First-principles data

Formula; Symmetry; Case; Theory; Remark; Result
plattnerite (PbO2); -; mobile holes (h⁺); r²SCAN + SOC; The undoped crystal's own electrons and holes change the coefficient by 10 μV/K or more up to 10²⁰ per cm³ at 300 K, up to 10²¹ at 600 K and up to 10²¹ at 900 K, and the second set's often at heavier doping and lower temperature too. Those values, of which some even have their sign reversed, hang on the overlap, and on giving electrons and holes the same relaxation time. r2SCAN can close a real gap. HSE06 gives these bands a gap of 0.07 eV; "Seebeck coefficient at 900 K (doping 1e+18 per cm³) -20 μV/K; Seebeck coefficient at 900 K (doping 1e+19 per cm³) -18 μV/K; Seebeck coefficient at 900 K (doping 1e+20 per cm³) -4 μV/K; Seebeck coefficient at 900 K (doping 1e+21 per cm³) 106 μV/K"
Gd4Hf3O12; P-1, triclinic; -; r2SCAN; -; "vibrational free energy (50 K) 60 meV/atom; vibrational free energy (100 K) 58 meV/atom; vibrational free energy (200 K) 48 meV/atom; vibrational free energy (298 K) 29 meV/atom; vibrational free energy (600 K) -64 meV/atom; vibrational free energy (1000 K) -244 meV/atom"